First-principles data

With DFT (PBE), we obtain for radium strontium molybdenum oxide (Ra$_2$SrMoO$_6$) (I4/m, tetragonal) (compare: mixture) a PBE-optimized volume of 16.62 Å3/atom and a GGA-PBE formation energy E$_{form}$ of -2.562 eV per atom.